Mg2Rh (I4/mmm, #139), geometry optimized at the r²SCAN level by r²SCAN => ballistic conductance per area (across the (001) plane) 0.643 ×10¹⁵ S/m², ballistic conductance per area (across the (100) plane) 0.559 ×10¹⁵ S/m², ballistic conductance per area (across the (110) plane) 0.493 ×10¹⁵ S/m², ballistic conductance per area (across the (101) plane) 0.552 ×10¹⁵ S/m², ballistic conductance per area (across the (111) plane) 0.513 ×10¹⁵ S/m²